{"formula": "B19 TiAu(101)", "sg": "Pmma, No. 51", "case": "terminated by a half layer of Au, with Ti beneath", "xc": "DFT-r2SCAN", "work function [eV]": 4.1}
{"formula": "TaNb₂B₄(011)", "sg": "Immm, No. 71", "case": "terminated by a half layer of Ta, with Nb beneath", "xc": "DFT-r2SCAN", "work function [eV]": 3.8}
{"formula": "GdZnTl", "sg": "P63/mmc", "case": "(10-12) surface, ending in ZnTl over 2 Gd", "xc": "DFT-r2SCAN", "work function [eV]": 3.6}
{"formula": "Ce₂Pt₂In(201)", "sg": "P4/mbm, No. 127", "case": "Pt-terminated, with Ce beneath", "xc": "DFT-r2SCAN", "work function [eV]": 3.1}
{"formula": "Y₃FeGa₃Ge₂(112̄0)", "sg": "P6̄2m, No. 189", "case": "Ga-terminated, with 2 Y beneath", "xc": "DFT-r2SCAN", "work function [eV]": 2.8}
{"formula": "Sc₂RuAg₃(001)", "sg": "P4/mmm, No. 123", "case": "Ag-terminated, with Ag and Sc beneath", "xc": "DFT-r2SCAN", "work function [eV]": 3.8}
{"formula": "antiperovskite MgCo₃C(110)", "case": "terminated by 2 Co, with MgCoC beneath", "xc": "DFT-r2SCAN", "work function [eV]": 4.3}
{"formula": "Ba2TmCu3O7", "sg": "Pmmm", "case": "(010) surface, ending in Ba2TmO3 over Cu3O4", "xc": "DFT-r2SCAN", "work function [eV]": 2.4}